The (110) surface of PtPdTe4 (space group C2/m) (4.0 Å film) was studied in hybrid DFT (HSE06), where its density of states within about 0.2 eV of the Fermi level equals 0.532 states/eV per atom.

The (010) surface of NaMn3O6 (space group C2/m) (16.9 Å film) was studied in r2SCAN+rVV10, where its largest spin moment on one atom equals 3.356 μB.

A neutral interstitial hydrogen atom in Al$_2$AsP (space group P1, No. 1) (32-site supercell) was studied in DFT (r2SCAN) (remark: doubtful: the moment doesn't fit the electron count, so bands are partly filled on this k-mesh), where its calculated widest gap near the Fermi level equals 1.079 eV and its calculated gap between filled and empty levels equals 0.000 eV.

The (10-10) surface plane of BaInPt$_2$ (space group P6$_3$/mmc, No. 194) (thickness t = 8.0 Å) was studied in DFT-PBEsol, where its work function equals 3.74 eV.

Within AM05, an indium dopant on an antimony site in Cu$_3$SbSe$_4$ (space group I-42m, No. 121) (1-in-4 replacement) (remark: doubtful: it includes the strain energy of another functional's geometry) is found to have a substitution energy of -1.01 eV.

Within DFT (r2SCAN), a neutral carbon vacancy (next to 4 Hf and 2 Ti) in C$_5$HfTi$_4$ (space group I4/mmm, No. 139) (50-site supercell) is found to have a mean outward shift of the defect site's first shell of neighbours of 0.061 Å and a largest shift of a host atom of 0.133 Å.

A neutral aluminum antisite on the copper site in Al$_3$CuRu$_2$ (space group P4/mmm, No. 123) (24-site supercell) was studied in mBEEF, where its density of states within about 0.4 eV of the Fermi level equals 0.299 states/eV per atom.

Within DFT (LDA), rhombohedral perovskite CuLaO$_3$ is found to have a density of states within about 0.4 eV of the Fermi level of 0.262 states/eV per atom.

The (110) surface plane of Br$_2$Cs$_2$I$_4$Ta (space group C2/m, No. 12) (thickness t = 19.3 Å) was studied in vdW-DF2, where its work function equals 4.05 eV.

Within DFT (r2SCAN), PbS$_3$Sr$_2$ (space group C2/c, No. 15) is found to have an onset of strong absorption (10 per μm) of 3.133 eV, a reflectance at 589 nm of 21.75 %, a refractive index at 589 nm of 2.748, an extinction coefficient at 589 nm of 0.000, a refractive index at 193 nm of 1.703 and an extinction coefficient at 193 nm of 1.402.

Within r2SCAN+D3(BJ)-ATM, a tellurium dopant on an iodine site (3-fold site) in BeI$_3$Rb (space group C2/m, No. 12) (1-in-18 replacement) (remark: doubtful: it includes the strain energy of another functional's geometry) is found to have a substitution energy of 1.88 eV.

A neutral gallium self-interstitial in AsBa$_2$GaPd$_6$ (space group R-3m, No. 166) (30-site supercell) was studied in SOGGA, where its density of states within about 0.4 eV of the Fermi level equals 0.358 states/eV per atom.